Computed values

Within ωB97X-D3(BJ), gaseous SiH3(NCO)⁻ (doublet, anion of: (isocyanato)silane) (remark: the ion is at best metastable) is found to have a Si Hirshfeld charge of 0.24 e, a q_Hirshfeld per H atom of -0.12 e, a Hirshfeld charge on the isocyanato ligand of -0.88 e, a Hirshfeld N_α − N_β for the Si atom of 0.07, a Hirshfeld spin on each H of 0.00 and a Hirshfeld spin population on the isocyanato ligand of 0.92.
Within r2SCAN+rVV10, a free-standing (011) slab of polar orthorhombic (Pca21) Hf0.5Zr0.5O2 with 8 cation layers (polar axis c, Hf and Zr in alternate planes, at +1.5% biaxial strain, with 1 × (OH⁻ added on the positive face and H⁺ added on the negative face) per 39 Å² cell) (remark: the same calculation in HSE06 missed its lab check; sensitive to the arrangement of H; the k-mesh can miss a band edge) is found to have a bulk-referenced ionization potential of the positively polarized surface of 7.38 eV and an IP (bulk VBM, P⁻ surface) of 5.93 eV.
the gas-phase dissociative ionization e⁻ + Si(vinyl)F → SiF + C2H3⁺ + 2 e⁻ was studied in ωB97M-V//ωB97X-D3(BJ) (remark: not checked against measurements), where its thermochemical onset at 0 K equals 12.18 eV.
Within r2SCAN, the Al-O pair (Al on Cu's site and interstitial O) in Cu [Fm-3m] (108-site supercell, 1.73 Å apart, sharing no host neighbours, O beside 3 Cu) (remark: not checked against measurements) is found to have an E_bind (> 0 attractive, < 0 repulsive) of 0.433 eV.
Within rev-vdW-DF2, Ni(111) with adsorbed CH2COH (remark: this method missed its lab check) is found to have a formation energy relative to CH4(g), H2O(g) and H2(g) of 2.31 eV.
an unsupported (010) nanosheet of 7 cation layers taken from the θ polymorph of Al2O3 (C2/m) (indexed with a = 11.8 Å, b = 2.9 Å, c = 5.6 Å, no adsorbates) was studied in one-shot HSE06 on r2SCAN+rVV10 orbitals and geometries (remark: not checked against measurements; it may have no barrier to the lower form; only metastable; the k-mesh can miss a band edge), where its ionization energy averaged over both surfaces equals 7.46 eV, its χ (mean of both faces) equals 3.08 eV and its computed VBM–CBM gap (counting any surface states) equals 4.4 eV.
Within transition-state theory on ωB97M-V//r2SCAN+rVV10, acetylacetone (enol) adsorbed on amorphous TiO2 with 4.1 OH per nm² (1.46 nm² cell, gas at 10 Pa) (remark: not checked against measurements; one patch of a glass that a learned potential made) is found to have a lg θ_eq for molecular adsorption at 250 °C, with no reactions considered of -3.2.
Within B2GP-PLYP-D3(BJ)//ωB97X-D3(BJ), the gas-phase dissociative ionization e⁻ + SiMe(NH2)3 → SiMe(NH2)2 + NH2⁺ + 2 e⁻ (remark: not checked against measurements) is found to have a thermochemical onset at 0 K of 15.79 eV.
HfO2:(V,N) in the polar Pca2₁ phase, 6.25% cation-site V and 3.12% anion-site N (stress-free, Hf30V2O62N2 SQS supercell, one configuration) was studied in r2SCAN (remark: not checked against measurements), where its a-axis lattice parameter equals 5.265 Å, its b lattice parameter equals 5.013 Å and its lattice constant c equals 5.051 Å.
The reaction [CH3O]* + Hf(NMe2)4 → NMe2* + [CH3O]Hf(NMe2)3 (Hf(NMe2)4 = tetrakis(dimethylamido)hafnium) at a full inhibitor layer of trimethoxy(propyl)silane (bound by Si(nPr)(OMe)3 → SiC5H13O2* + CH3O*; 1.3 per nm²) on bare C54-TiSi2(001) (1.57 nm² cell) was studied in optB88-vdW//r2SCAN+rVV10 (remark: not checked against measurements; a higher saddle may lie on the way; an unconfirmed saddle; the slab has a lower form), where its apparent activation energy relative to the separated reactants equals 0.13 eV and its activation barrier from the adsorbed state equals 1.15 eV.
An aluminum–oxygen divacancy (V_{Al}–V_{O}) in rhombohedral AlLaO3 (lowest-energy configuration for each charge state) was studied in DD-r2SCAN (remark: not checked against measurements), where its charge-state transition level (−2/−3) referenced to the VBM equals 5.28 eV.
Within rev-vdW-DF2//r2SCAN+rVV10, the reaction C3H8(g) → CH(CH3)2* + H* (dissociative adsorption) at two neighbouring atoms of a step's edge (bare C and bare C) on stepped (0001) surface of 4H-SiC (bilayer step height), all other surface sites capped by H (surface supercell of 2.62 nm²) (remark: not checked against measurements) is found to have an adsorption energy before reaction (negative if bound) of -0.27 eV and a reaction energy relative to the separated reactants of -2.19 eV.
the gas-phase reaction Sn(dmae)2 → Sn(dmae) + dmae (dmae: 2-dimethylaminoethoxo) was studied in ωB97M-V//PBE0-D3(BJ) (remark: not checked against measurements), where its bond dissociation enthalpy, ΔH_298 equals 394.9 kJ/mol, its ΔG_r at 298 K and 1 bar equals 328 kJ/mol, its ΔG_r at 500 K and 1 bar equals 281 kJ/mol and its ΔG_r at 700 K and 1 bar equals 235 kJ/mol.
Within r2SCAN+rVV10, one H2O molecule in amorphous SiOCN (hydrogen content 11 at.%, cell composition Si40O40N18C10H14) (at the bottleneck in one periodic cell, closest contact 2.18 Å between H of the gas and O of the glass, opening centred 3.09 Å from the nearest atom of the undisturbed structure) (remark: the glass is a bond-switching model; for the intact gas, which may also react with the glass; the top is approximate, as no saddle converged) is found to have a jump distance of 1.6 Å, a greatest start-to-end displacement of an atom of the glass matrix in the activated hop of 0.2 Å, a single-hop migration barrier from the shallower site (coarser settings) of 0.00 eV and an E_TS − E(deeper site) for that single hop at coarser settings of 0.10 eV.
gaseous Rh(acac)(C2H4)2 (name: (acetylacetonato)bis(ethylene)rhodium) was studied in ωB97X-D3(BJ), where its ZPVE equals 6.109 eV.
Within optB88-vdW//rev-vdW-DF2, the reaction Co(tmeda)Cl2* + SiH3* → Co(tmeda)Cl* + SiH3Cl* on Si-terminated CoSi2(111) (tmeda: tetramethylethylenediamine) (remark: this method puts whole depositions too far uphill) is found to have a ΔE of reaction with adsorbates at infinite separation of -0.11 eV.